Simulation summary

MoIr3 (Pm-3m) | LDA | near-Fermi-level density of states (DOS, window half-width ≈ 0.4 eV) 0.774 states/eV per atom
Al5Co2 (P63/mmc) | PBEsol (remark: doubtful: the average over energy may be far from the value at the Fermi level itself, and can even change the other way) | near-Fermi-level density of states (DOS, window half-width ≈ 0.4 eV) 0.286 states/eV per atom
CuWTi (P3m1), neutral titanium-on-tungsten antisite defect, 27-atom host supercell | r²SCAN | near-Fermi-level density of states (DOS, window half-width ≈ 0.4 eV) 1.038 states/eV per atom
GaAg2Li (Fm-3m), mercury-on-gallium substitution, substitution level 1/8 | PBE | near-Fermi-level density of states (DOS, window half-width ≈ 0.4 eV) 0.269 states/eV per atom
Li2Si (R-3m), neutral silicon-on-lithium antisite defect (11-fold site), 24-atom host supercell | PBEsol | near-Fermi-level density of states (DOS, window half-width ≈ 0.4 eV) 0.256 states/eV per atom
Hf2CN (R-3m), under -0.5% of biaxial strain in the (0001) plane ({111} on the underlying cubic axes) | PBE | near-Fermi-level density of states (DOS, window half-width ≈ 0.4 eV) 0.228 states/eV per atom
ordered Hf1.5Zr0.5MoN3 (R3) | r²SCAN | near-Fermi-level density of states (DOS, window half-width ≈ 0.4 eV) 0.430 states/eV per atom
VMoS2Te2 (P-6m2), As substituting for S, 25% As | PBE+D3(BJ) (remark: doubtful) | near-Fermi-level density of states (DOS, window half-width ≈ 0.4 eV) 0.606 states/eV per atom | spin polarization near the Fermi level -0.91 % | total spin moment per cell 0.570 Bohr magnetons
FeVTe4 (P-6m2) | LDA | near-Fermi-level density of states (DOS, window half-width ≈ 0.4 eV) 0.625 states/eV per atom | spin polarization near the Fermi level -19.22 % | maximum spin magnetic moment on a single atom 2.196 Bohr magnetons
Al9AuPd5 (C2/m), close dopant pair | PBE | near-Fermi-level density of states (DOS, window half-width ≈ 0.4 eV) 0.227 states/eV per atom | defect pairing energy (negative when pairing is favourable) 0.091 eV
alpha-titanium, hafnium substitutional, substitution level 1/36 | PBEsol | near-Fermi-level density of states (DOS, window half-width ≈ 0.4 eV) 1.304 states/eV per atom
RuC2 (Pmmn), neutral oxygen interstitial, 24-atom host supercell | PBEsol | near-Fermi-level density of states (DOS, window half-width ≈ 0.4 eV) 0.428 states/eV per atom